Calculations on the InAlN (In content 6.25%)/AlGaN (Al content 50%) interface on GaN(0001) with HSE06 with spin–orbit coupling (remark: this method failed a lab check: barrier for holes) yield a hole barrier from the first layer into the second layer of -0.207 eV.

With a dielectric-dependent hybrid with spin–orbit coupling, we obtain for the β-AlGaO3/β-AlIn0.25Ga0.75O3 interface on β-AlGaO3(010) (remark: this method failed a lab check: barrier for holes) a hole barrier from the first layer into the second layer of 0.061 eV.

Calculations on the β-Ga2O3/β-(In0.125Ga0.875)2O3 interface on β-Al0.5Ga1.5O3(010) with a dielectric-dependent hybrid with spin–orbit coupling (remark: this method failed a lab check: barrier for holes) yield a hole barrier from the first layer into the second layer of -0.006 eV.

Calculations on the GaAs0.125P0.625Sb0.25/Ge interface on Ge(110) with HSE06 with spin–orbit coupling yield a hole barrier from the first layer into the second layer of -0.482 eV, a calculated E_g(first layer) of 1.551 eV and a calculated E_g(second layer) of 0.716 eV.